Calculated properties

According to ωB97M-V//ωB97X-D3(BJ), the gas-phase ion-pair formation e⁻ + BMe2(NH2) → BMe2⁺ + NH2⁻ + e⁻ (remark: not checked against measurements) has a thermochemical threshold at 0 K of 11.07 eV.
At the CCSD(T)//ωB97X-D3(BJ) level, the gas-phase dissociative ionization e⁻ + InHEt → InEt⁺ + H + 2 e⁻ (remark: not checked against measurements) shows a thermochemical threshold at 0 K of 8.38 eV.
At the ωB97M-V//ωB97X-D3(BJ) level, the gas-phase dissociative ionization e⁻ + Ru(EtCp)(CO) → Ru(EtCp)⁺ + CO + 2 e⁻ (remark: not checked against measurements) shows a thermochemical threshold at 0 K of 7.74 eV.
According to CCSD(T)//ωB97X-D3(BJ), the process WSCl(g) + e⁻ → WS(g) + Cl⁺(g) + 2e⁻ (remark: not checked against measurements; a ground state's spin is unsure) has a thermochemical threshold at 0 K of 17.48 eV.
According to CCSD(T)//ωB97X-D3(BJ), dissociative ionization of gas-phase MgFCl by electron impact to give MgCl⁺ + F + 2e⁻ (remark: not checked against measurements) has a thermochemical threshold at 0 K of 13.74 eV.
According to r²SCAN-D4//ωB97X-D3(BJ), the gas-phase dissociative ionization e⁻ + CuCp(C2Me2) → Cu(C2Me2) + Cp⁺ + 2 e⁻ (C2Me2: 2-butyne) (remark: not checked against measurements) has a thermochemical threshold at 0 K of 11.82 eV.
According to CCSD(T)//ωB97X-D3(BJ), the gas-phase dissociative electron attachment e⁻ + PH2(NHMe) → PH2⁻ + NHMe (remark: not checked against measurements) has a thermochemical threshold at 0 K of 1.81 eV.
According to ωB97M-V//ωB97X-D3(BJ), the gas-phase dissociative ionization e⁻ + BMe2(OH) → BMe(OH) + CH3⁺ + 2 e⁻ (remark: not checked against measurements) has a thermochemical threshold at 0 K of 14.21 eV.
At the ωB97M-V//ωB97X-D3(BJ) level, the gas-phase electron-impact dissociative ionization ScF + e⁻ → Sc⁺ + F + 2e⁻ (remark: not checked against measurements; spin-contaminated) shows a thermochemical threshold at 0 K of 12.58 eV.
At the CCSD(T)//ωB97X-D3(BJ) level, the electron-induced heterolysis MoF3(NH2) → MoF3⁺ + NH2⁻ in the gas phase (remark: not checked against measurements) shows a thermochemical threshold at 0 K of 11.71 eV.
According to r²SCAN-D4//ωB97X-D3(BJ), the gas-phase dissociative ionization e⁻ + Ge(iPr)Cl3 → GeCl3 + iPr⁺ + 2 e⁻ (remark: not checked against measurements) has a thermochemical threshold at 0 K of 10.24 eV.
According to B2GP-PLYP-D3(BJ)//ωB97X-D3(BJ), the gas-phase dissociative electron attachment e⁻ + RhCl(PF3) → RhCl + PF3⁻ (remark: not checked against measurements; a ground state's spin is unsure) has a thermochemical threshold at 0 K of 2.26 eV.